Computed values

When a c-ZrO2 (100) slab in vacuum (Fm-3m, 6 cation layers) (with 2 H2O taken up on each face per 26 Å² cell) is calculated with r2SCAN on r2SCAN+rVV10 geometries (remark: not checked against measurements; the film left that phase as it relaxed, and what it became depends on the search), the surface excess energy per unit area relative to the parent crystal and gaseous H2O at 0 K, averaged over both sides is -0.482 J/m2 and the E_form from bulk monoclinic P21/c and free molecular H2O at 0 K is 38.2 meV per cation.
When a free-standing (001) film of 6 cation layers cut from polar orthorhombic (Pca21) Hf0.5Zr0.5O2 (polar axis c, Hf and Zr in alternate planes, with 1 H2O taken up on each face per 26 Å² cell, faces named by its polarization as cut) is calculated with PBEsol on r2SCAN+rVV10 geometries (remark: not checked against measurements; the film left that phase as it relaxed, and what it became depends on the search), the surface excess energy per unit area relative to the parent crystal and gaseous H2O at 0 K, averaged over both sides is 0.390 J/m2 and the E_form from bulk monoclinic P21/c and free molecular H2O at 0 K is 163.1 meV per cation.